DFT results

[r2SCAN meta-GGA] Pb2(PO4)Cl [P21/c]: density = 6.14 g/cm³, energy above competing phases = 6 meV/atom, cohesive energy = 4.67 eV/atom
[r2SCAN meta-GGA] rhombohedral Rb4NaSnWO3F9 [R3m]: density = 4.71 g/cm³, energy above competing phases = -3 meV/atom, cohesive energy = 4.53 eV/atom
[DFT-LDA] MnP-type WP [Pnma]: density = 12.68 g/cm³, energy above competing phases = 32 meV/atom, states at Fermi level = 0.40 per eV per atom; vs experimental value: density = 12.3 g/cm³ (MnP-type)
[r2SCAN meta-GGA] monoclinic ZnGeO3 (zinc metagermanate) [C2/c]: density = 5.53 g/cm³, energy above competing phases = 35 meV/atom, cohesive energy = 4.51 eV/atom
[r2SCAN meta-GGA] triclinic GdY6HfSi8O28 [P1]: density = 4.55 g/cm³, energy above competing phases = 61 meV/atom, cohesive energy = 6.87 eV/atom
[r2SCAN meta-GGA] V [Pm-3m], no spin: density = 6.32 g/cm³, cohesive energy = 4.62 eV/atom, states at Fermi level = 1.609 per eV per atom; vs experimental value: V (bcc, Im-3m): density = 5.96 g/cm³ (293 K), cohesive energy = 123 kcal/mol (heat of sublimation)
[r2SCAN meta-GGA] orthorhombic HfZr2CTe [Pnma]: density = 8.47 g/cm³, energy above competing phases = 179 meV/atom, cohesive energy = 6.25 eV/atom, states at Fermi level = 0.57 per eV per atom
[r2SCAN meta-GGA] tetragonal AgCu2AsTe4 [I-42m]: density = 6.08 g/cm³, energy above competing phases = 16 meV/atom, cohesive energy = 2.88 eV/atom, states at Fermi level = 0.16 per eV per atom
[r2SCAN+rVV10] tetragonal NdCuCl4 [I41/a]: density = 4.20 g/cm³, energy above competing phases = 35 meV/atom
[r2SCAN meta-GGA] orthorhombic NdYN2 [Pna21]: density = 5.83 g/cm³, energy above competing phases = 105 meV/atom
[r2SCAN meta-GGA] cubic Mg4Ir6PtAs6 [Im-3m]: density = 11.55 g/cm³, energy above competing phases = 80 meV/atom, cohesive energy = 4.74 eV/atom, states at Fermi level = 0.28 per eV per atom
[r2SCAN+rVV10] KLa2Te3 [P63/mmc]: density = 5.27 g/cm³, energy above competing phases = 16 meV/atom, cohesive energy = 4.58 eV/atom, states at Fermi level = 0.34 per eV per atom
[r2SCAN meta-GGA] Y5Si3 [I4/mcm]: density = 4.52 g/cm³, energy above competing phases = 63 meV/atom, cohesive energy = 5.05 eV/atom, states at Fermi level = 0.93 per eV per atom; vs experimental value: Y5Si3 (Mn5Si3 type, P63/mcm): density = 4.46 g/cm³
[r2SCAN meta-GGA] hexagonal WO3 (tungstia) [P63]: density = 6.44 g/cm³, energy above competing phases = 11 meV/atom, cohesive energy = 6.43 eV/atom; vs experimental value: WO3 (P21/c): cohesive energy = 2439.8 kJ/mol (atomisation enthalpy at 298 K); WO3 (monoclinic, P21/c): density = 7.2 g/cm³
[r2SCAN+rVV10] monoclinic LaO (lanthanum monoxide) [Cm]: density = 7.19 g/cm³, energy above competing phases = 49 meV/atom, cohesive energy = 6.62 eV/atom, states at Fermi level = 0.47 per eV per atom
[r2SCAN meta-GGA] L12 LaPd3 [Pm-3m]: density = 10.26 g/cm³, cohesive energy = 4.88 eV/atom, states at Fermi level = 0.23 per eV per atom
[r2SCAN meta-GGA] triclinic ZnGa2TeS3 [P1]: density = 4.32 g/cm³, energy above competing phases = 31 meV/atom, cohesive energy = 3.35 eV/atom
[HSE06 hybrid DFT] orthorhombic RbSr3Cu11AuO16 [Imm2]: density = 5.42 g/cm³, energy above competing phases = 37 meV/atom
[r2SCAN meta-GGA] tetragonal Ca3Y2Si3O12 [I41/acd]: density = 3.97 g/cm³, energy above competing phases = 52 meV/atom, cohesive energy = 6.53 eV/atom
[r2SCAN meta-GGA] SrCaIr4 [P-3m1]: density = 13.54 g/cm³, energy above competing phases = 33 meV/atom, cohesive energy = 5.82 eV/atom, states at Fermi level = 0.73 per eV per atom
[optB86b-vdW] KLiMgTe2 [I-4m2]: density = 3.56 g/cm³, energy above competing phases = -21 meV/atom
[DFT (PBEsol)] MoPt3 [C2/m]: density = 18.95 g/cm³, energy above competing phases = 3 meV/atom, states at Fermi level = 0.68 per eV per atom
[r2SCAN+rVV10] cubic CaB6 (calcium boride) [Pm-3m]: density = 2.47 g/cm³, energy above competing phases = -136 meV/atom, cohesive energy = 6.19 eV/atom; vs experimental value: density = 2.43 g/cm³ (288 K)
[r2SCAN+rVV10] triclinic Bi2Cd3OF10 [P1]: density = 7.32 g/cm³, energy above competing phases = 34 meV/atom, cohesive energy = 3.74 eV/atom
[r2SCAN+rVV10] Sn2O3 [Iba2]: density = 6.27 g/cm³, energy above competing phases = 45 meV/atom, cohesive energy = 4.81 eV/atom
[r2SCAN meta-GGA] cubic TaGe [P213]: density = 12.63 g/cm³, energy above competing phases = 18 meV/atom, cohesive energy = 6.23 eV/atom, states at Fermi level = 0.31 per eV per atom
[r2SCAN meta-GGA] K2ZnZrSeS3 [Cm]: density = 3.50 g/cm³, energy above competing phases = 32 meV/atom
[r2SCAN meta-GGA] rhombohedral Hf4ReMnIr2 [R-3m]: density = 16.46 g/cm³, energy above competing phases = 22 meV/atom, cohesive energy = 7.02 eV/atom, states at Fermi level = 0.13 per eV per atom
[r2SCAN+U] Mg27Ni8TcO36 [P4/mmm]: density = 4.46 g/cm³, energy above competing phases = 39 meV/atom
[r2SCAN+rVV10] tetragonal Ba3Ni2Ge2S3 [I4/mmm]: density = 5.29 g/cm³, energy above competing phases = 177 meV/atom, cohesive energy = 4.79 eV/atom, states at Fermi level = 0.31 per eV per atom
[r2SCAN meta-GGA] monoclinic Cs2Cd2O3 [C2/m]: density = 5.77 g/cm³, cohesive energy = 2.97 eV/atom
[r2SCAN+U] monoclinic FeGa3O6 [P21/m]: density = 5.60 g/cm³, energy above competing phases = 10 meV/atom